We ran r2SCAN on CrGaAl (space group P42/mmc) and found that its reflectance (450 nm) is 59 %, its reflectance (550 nm) is 50 %, its reflectance (633 nm) is 44 % and its reflectance (650 nm) is 43 %.
We ran r2SCAN on ScMg$_4$Zn$_7$ (space group P3m1) and found that its reflectance (450 nm) is 74 %, its reflectance (550 nm) is 73 %, its reflectance (633 nm) is 72 % and its reflectance (650 nm) is 72 %.
When Y4SnSe2S (space group Imma) is calculated with r2SCAN+rVV10, the reflectance (450 nm) is 34 %, the reflectance (550 nm) is 32 %, the reflectance (633 nm) is 32 % and the reflectance (650 nm) is 32 %.
We ran r2SCAN on Zr$_2$Ru$_3$Ga$_2$ (space group C2/m) and found that its reflectance (450 nm) is 51 %, its reflectance (550 nm) is 50 %, its reflectance (633 nm) is 50 % and its reflectance (650 nm) is 50 %.
We ran r2SCAN on Zr$_3$RhPtAuZn$_3$ (space group P-6) and found that its reflectance (450 nm) is 54 %, its reflectance (550 nm) is 58 %, its reflectance (633 nm) is 57 % and its reflectance (650 nm) is 56 %.
When Ti$_4$Al$_3$ (space group P6/mmm) is calculated with r2SCAN, the reflectance (450 nm) is 51 %, the reflectance (550 nm) is 57 %, the reflectance (633 nm) is 58 % and the reflectance (650 nm) is 59 %.
When SnYLa$_2$C (space group #123) is calculated with r2SCAN, the reflectance (450 nm) is 43 %, the reflectance (550 nm) is 41 %, the reflectance (633 nm) is 42 % and the reflectance (650 nm) is 41 %.
When SrScMgPt$_2$ (space group I-4m2) is calculated with r2SCAN, the reflectance (450 nm) is 38 %, the reflectance (550 nm) is 46 %, the reflectance (633 nm) is 49 % and the reflectance (650 nm) is 50 %.
When Ca3Pd9AuB2 (space group P-3m1) is calculated with r2SCAN, the reflectance (450 nm) is 56 %, the reflectance (550 nm) is 58 %, the reflectance (633 nm) is 59 % and the reflectance (650 nm) is 59 %.
When Y4ZnIn3 (space group P4/mmm) is calculated with r2SCAN, the reflectance (450 nm) is 60 %, the reflectance (550 nm) is 57 %, the reflectance (633 nm) is 58 % and the reflectance (650 nm) is 58 %.
We ran r2SCAN on V$_4$W$_5$Mo$_2$ (space group C2/m) and found that its reflectance (450 nm) is 56 %, its reflectance (550 nm) is 56 %, its reflectance (633 nm) is 58 % and its reflectance (650 nm) is 59 %.
We ran r2SCAN on Pd4AuAl (space group Cmmm) and found that its reflectance (450 nm) is 53 %, its reflectance (550 nm) is 58 %, its reflectance (633 nm) is 62 % and its reflectance (650 nm) is 63 %.
When Cu$_6$InO$_8$ (space group Fm-3m) is calculated with r2SCAN, the reflectance (450 nm) is 26 %, the reflectance (550 nm) is 21 %, the reflectance (633 nm) is 16 % and the reflectance (650 nm) is 19 %.
When Ca$_3$Ag$_4$Sn$_2$ (space group C2/m) is calculated with r2SCAN, the reflectance (450 nm) is 56 %, the reflectance (550 nm) is 62 %, the reflectance (633 nm) is 56 % and the reflectance (650 nm) is 56 %.
When Sc$_2$Pd$_3$Ag$_4$ (space group C2/m) is calculated with r2SCAN, the reflectance (450 nm) is 47 %, the reflectance (550 nm) is 45 %, the reflectance (633 nm) is 46 % and the reflectance (650 nm) is 45 %.
We ran r2SCAN on Ta2Nb5Pd2 (space group P-1) and found that its reflectance (450 nm) is 57 %, its reflectance (550 nm) is 61 %, its reflectance (633 nm) is 65 % and its reflectance (650 nm) is 66 %.
We ran r2SCAN on BaAuInAl$_2$ (space group I4mm) and found that its reflectance (450 nm) is 53 %, its reflectance (550 nm) is 57 %, its reflectance (633 nm) is 60 % and its reflectance (650 nm) is 59 %.
When C14 TiCr2 (space group P63/mmc) is calculated with r2SCAN, the reflectance (450 nm) is 59 %, the reflectance (550 nm) is 61 %, the reflectance (633 nm) is 62 % and the reflectance (650 nm) is 63 %.
When BaMgAg$_2$Ga (space group Imm2) is calculated with r2SCAN, the reflectance (450 nm) is 56 %, the reflectance (550 nm) is 59 %, the reflectance (633 nm) is 68 % and the reflectance (650 nm) is 69 %.
We ran r2SCAN on Cu$_4$Zn (space group C2/m) and found that its reflectance (450 nm) is 55 %, its reflectance (550 nm) is 71 %, its reflectance (633 nm) is 88 % and its reflectance (650 nm) is 90 %.
When La$_2$Rh$_2$Ga$_3$ (space group C2/m) is calculated with r2SCAN, the reflectance (450 nm) is 50 %, the reflectance (550 nm) is 52 %, the reflectance (633 nm) is 55 % and the reflectance (650 nm) is 55 %.
When Sr$_2$CuSn$_6$ (space group Amm2) is calculated with r2SCAN, the reflectance (450 nm) is 57 %, the reflectance (550 nm) is 60 %, the reflectance (633 nm) is 65 % and the reflectance (650 nm) is 65 %.
When Sm-type Dy is calculated with r2SCAN, the reflectance (450 nm) is 55 %, the reflectance (550 nm) is 54 %, the reflectance (633 nm) is 56 % and the reflectance (650 nm) is 56 %.
When YbMgF$_4$ (space group C2/c) is calculated with r2SCAN, the reflectance (450 nm) is 6 %, the reflectance (550 nm) is 6 %, the reflectance (633 nm) is 6 % and the reflectance (650 nm) is 6 %.
When Fe (space group Cmcm) is calculated with r2SCAN, the reflectance (450 nm) is 56 %, the reflectance (550 nm) is 56 %, the reflectance (633 nm) is 54 % and the reflectance (650 nm) is 54 %.
When Y$_6$AsS$_5$ (space group C2/m) is calculated with r2SCAN, the reflectance (450 nm) is 5 %, the reflectance (550 nm) is 59 %, the reflectance (633 nm) is 81 % and the reflectance (650 nm) is 83 %.
We ran r2SCAN on HfCo$_4$Ga (space group F-43m) and found that its reflectance (450 nm) is 54 %, its reflectance (550 nm) is 59 %, its reflectance (633 nm) is 63 % and its reflectance (650 nm) is 62 %.
When PdCuAl$_2$ (space group P4/mmm) is calculated with r2SCAN, the reflectance (450 nm) is 59 %, the reflectance (550 nm) is 59 %, the reflectance (633 nm) is 57 % and the reflectance (650 nm) is 56 %.
We ran r2SCAN+rVV10 on Ba2AgBi3 (space group Pmm2) and found that its reflectance (450 nm) is 45 %, its reflectance (550 nm) is 46 %, its reflectance (633 nm) is 44 % and its reflectance (650 nm) is 42 %.
We ran r2SCAN on SrPt2AlGe (space group P4/nmm) and found that its reflectance (450 nm) is 42 %, its reflectance (550 nm) is 56 %, its reflectance (633 nm) is 67 % and its reflectance (650 nm) is 68 %.
When Sc$_7$SiS$_5$ (space group Cmcm) is calculated with r2SCAN, the reflectance (450 nm) is 32 %, the reflectance (550 nm) is 40 %, the reflectance (633 nm) is 54 % and the reflectance (650 nm) is 56 %.
We ran r2SCAN on MgNb3Ru4 (space group I4/mmm) and found that its reflectance (450 nm) is 59 %, its reflectance (550 nm) is 60 %, its reflectance (633 nm) is 58 % and its reflectance (650 nm) is 57 %.